DFT results

* Cs2CaZn2S4 (C2/m), +2% uniaxial strain along [010], other dimensions held: r2SCAN+D3(BJ)-ATM (remark: doubtful) electron effective mass 0.33 mₑ
* C₁₄H₁₂F₁₂I₂N₂ (P1̄, triclinic): HSE06+D3(BJ) (remark: doubtful) electron effective mass 4.51 mₑ
* HfTiVTa₂C₅ (Pm, monoclinic): TM electronic density of states near the Fermi level (within about 0.4 eV) 0.324 states/eV per atom
* LaBiIn2O6 (P-6m2): r2SCAN V/N 15 Å3/atom
* URh₂Si₂ (Fmmm, orthorhombic): TM magnetic moment 0.0 μB per atom
* PdCu₈ (I4/mmm, tetragonal): LDA calculated electronic band gap 0.0 eV
* Li₂PtH₆ (Fm3̄m, cubic), under uniaxial strain of +1% in the [110] direction: DD-RSH-CAM calculated electronic band gap 4.6 eV
* TiNi₅Cu₂ (I4/mmm, tetragonal), under biaxial strain of +1.6% in the (001) plane: PBEsol strain-induced change in total energy 2.462 meV/atom, mean in-plane normal stress in the tension-positive convention 2.429 GPa
* vacancy-ordered double perovskite Cs₂TeBr₆: r2SCAN (remark: without LO-TO splitting) top zone-centre optical mode 186 cm-1
* TaWMo₂C₄ (P3m1, trigonal), under biaxial strain of -1% in the (0001) plane: LDA electronic density of states near the Fermi level (within about 0.2 eV) 0.345 states/eV per atom
* Ti5Cu3Co2 (P3m1): HSE06 electronic density of states near the Fermi level (within about 0.2 eV) 0.444 states/eV per atom, spin polarization ratio near the Fermi energy 1.23 %, maximum spin magnetic moment on a single atom 2.079 Bohr magnetons
* Ta₂Ir₃Co₃ (P6̄m2, hexagonal): PET-OMat-S (machine-learned potential) Voigt–Reuss–Hill shear modulus 130.2 GPa, modulus of elasticity (Hill average) 335.0 GPa, single-crystal elastic constant C11 460.6 GPa, single-crystal elastic constant C12 174.9 GPa, single-crystal elastic constant C13 152.5 GPa, single-crystal elastic constant C33 474.2 GPa